DFT results

Compound & Case & Functional & Result \\
\hline
gas-phase reaction Nb(OEt)5 + SiH4 → NbH(OEt)4 + SiH3(OEt) & - & PBE0-D3(BJ) & size of the imaginary frequency along the reaction coordinate at the transition state 173 cm⁻¹; Si-H distance of the breaking bond at the TS 1.606 Å; Nb-O distance of the breaking bond at the TS 2.140 Å; d(Nb-H) of the forming bond in the transition state 2.031 Å; d(O-Si) of the forming bond in the transition state 1.863 Å \\
the gas-phase reaction BMe2(NiPr2) → BMe2(NHiPr) + propene & - & PBE0-D3(BJ) & size of the imaginary frequency along the reaction coordinate at the transition state 2273 cm⁻¹; C-H distance of the breaking bond at the TS 1.373 Å; N-C distance of the breaking bond at the TS 2.074 Å; d(N-H) of the forming bond in the transition state 1.390 Å \\
gas-phase reaction WOCl4 + HF → WOFCl3 + HCl & - & PBE0-D3(BJ) & size of the imaginary frequency along the reaction coordinate at the transition state 410 cm⁻¹; F-H distance of the breaking bond at the TS 1.126 Å; W-Cl distance of the breaking bond at the TS 2.672 Å; d(Cl-H) of the forming bond in the transition state 1.582 Å; d(W-F) of the forming bond in the transition state 2.116 Å \\
the gas-phase reaction Sc(NMe2)3 + H2O → Sc(NMe2)2(OH) + HNMe2 & - & ωB97M-V & size of the imaginary frequency along the reaction coordinate at the transition state 404 cm⁻¹; O-H distance of the breaking bond at the TS 1.084 Å; Sc-N distance of the breaking bond at the TS 2.137 Å; d(N-H) of the forming bond in the transition state 1.537 Å; d(Sc-O) of the forming bond in the transition state 2.189 Å \\
gas-phase reaction GeMe3(NMe2) → GeHMe3 + MeN=CH2 & - & PBE0-D3(BJ) & size of the imaginary frequency along the reaction coordinate at the transition state 774 cm⁻¹; C-H distance of the breaking bond at the TS 2.070 Å; Ge-N distance of the breaking bond at the TS 1.997 Å; d(Ge-H) of the forming bond in the transition state 2.006 Å \\
gas-phase reaction Ge(NiPr2)4 → Ge(NHiPr)(NiPr2)3 + propene & - & PBE0-D3(BJ) & size of the imaginary frequency along the reaction coordinate at the transition state 882 cm⁻¹; C-H distance of the breaking bond at the TS 1.703 Å; N-C distance of the breaking bond at the TS 1.591 Å; d(N-H) of the forming bond in the transition state 1.136 Å \\
gas-phase reaction MoOCl4 + H2 → Mo(O)HCl3 + HCl & - & PBE0-D3(BJ) & size of the imaginary frequency along the reaction coordinate at the transition state 255 cm⁻¹; breaking H-H bond length in the transition state 0.939 Å; Mo-Cl distance of the breaking bond at the TS 2.608 Å; d(Cl-H) of the forming bond in the transition state 1.569 Å; d(Mo-H) of the forming bond in the transition state 1.813 Å \\
gas-phase reaction AlH3(NMe3) + NH3 → AlH2(NH2)(NMe3) + H2 & - & PBE0-D3(BJ) & size of the imaginary frequency along the reaction coordinate at the transition state 1118 cm⁻¹; N-H distance of the breaking bond at the TS 1.404 Å; Al-H distance of the breaking bond at the TS 1.970 Å; TS H-H distance (new bond) 0.971 Å; d(Al-N) of the forming bond in the transition state 1.935 Å \\
gas-phase reaction BH2(NMe2) → BH + HNMe2 & - & PBE0-D3(BJ) & size of the imaginary frequency along the reaction coordinate at the transition state 1415 cm⁻¹; B-H distance of the breaking bond at the TS 1.466 Å; B-N distance of the breaking bond at the TS 1.522 Å; d(N-H) of the forming bond in the transition state 1.178 Å \\
gas-phase reaction Ru(acac)2(CO)2 + NH3 → Ru(NH2)(acac)(CO)2 + Hacac & acac: acetylacetonato & PBE0-D3(BJ) & size of the imaginary frequency along the reaction coordinate at the transition state 299 cm⁻¹; N-H distance of the breaking bond at the TS 1.651 Å; Ru-O distance of the breaking bond at the TS 2.228 Å; d(O-H) of the forming bond in the transition state 1.051 Å; d(Ru-N) of the forming bond in the transition state 2.032 Å \\
gas-phase reaction GeMe3(tBu) → GeHMe3 + Me2C=CH2 & - & PBE0-D3(BJ) & size of the imaginary frequency along the reaction coordinate at the transition state 848 cm⁻¹; C-H distance of the breaking bond at the TS 1.733 Å; Ge-C distance of the breaking bond at the TS 2.416 Å; d(Ge-H) of the forming bond in the transition state 1.778 Å \\
gas-phase reaction InMe3 + H2S → InMe2(SH) + CH4 & - & PBE0-D3(BJ) & size of the imaginary frequency along the reaction coordinate at the transition state 1063 cm⁻¹; S-H distance of the breaking bond at the TS 1.580 Å; In-C distance of the breaking bond at the TS 2.360 Å; d(C-H) of the forming bond in the transition state 1.560 Å; d(In-S) of the forming bond in the transition state 2.718 Å \\